[GFN1-xTB (tight binding)] Ge3Si4 [R3m]: volume per atom = 22.9 A^3/atom
[DFT (PBEsol)] ordered ZnS0.875Se0.125 [P3m1, trigonal]: volume per atom = 19.6 A^3/atom
[GFN1-xTB (tight binding)] TiSi3C4 [P-4m2, tetragonal]: elastic stiffness c13 = 133.3 GPa, elastic stiffness c33 = 259.1 GPa, elastic stiffness c44 = 83.76 GPa, isotropic Poisson ratio (VRH) = 0.299, longitudinal sound velocity v_l (polycrystalline) = 9.513 km/s, transverse acoustic velocity v_T in polycrystalline form = 5.092 km/s
[hybrid DFT (HSE06)] potassium lanthanum sulfide (KLaS2) [R-3m, rhombohedral], uniaxial strain ε = +1.5% along [1-100]: lowest optical phonon frequency at Γ (imaginary shown as negative) = 88.96 cm-1
[LC-ωPBE] Pb4P2IBr [P2/m]: calculated band gap = 3.35 eV
[DFT (r2SCAN)] Mn2C [Pnnm, orthorhombic]: volume per atom = 10.6 A^3/atom
[HISS] AgNiSb2 [P-3m1]: density of electronic states g(E) within roughly 0.2 eV on either side of the Fermi level = 0.253 states/eV per atom, average v_F = 9.707 10⁵ m/s
[optB88-vdW] Na2LiRhCl6 [R3, rhombohedral], uniaxial strain ε = +1.6% along [0001]: calculated lowest direct bandgap = 1.950 eV
[MACE-MPA-0+D3(BJ) (machine-learned potential)] CuNbO3 [C2/m], -1% biaxial strain in the (001) plane (remark: without LO-TO splitting): ω_max(Γ) = 859 cm-1
[DFT-LDA] Ge3Pb5 [R3m, rhombohedral]: E_form = 0.33 eV per atom
[r2SCAN+rVV10] Ge3Sc2SeTe5 [R3m, rhombohedral]: volume per atom = 27.7 A^3/atom
[DFT (PBEsol)] Ru3CoNi2 [Pmmm, orthorhombic], fixed Fe3CoNi2 cell: lowest optical phonon frequency at Γ (imaginary shown as negative) = 133.1 cm-1
[hybrid DFT (HSE06)] GaGe2Bi [I-42d, tetragonal]: calculated band gap = 0.00 eV
[DFT (r2SCAN)] CaTiIrIn [F-43m, cubic]: E_form = -0.38 eV per atom
[HSE06+D3] LiScBr4 [P2/m, monoclinic]: lowest optical phonon frequency at Γ (imaginary shown as negative) = 63.98 cm-1
[PBEsol+D3] beryllium sulfide (BeS) [P4/nmm, tetragonal]: volume per atom = 15.1 A^3/atom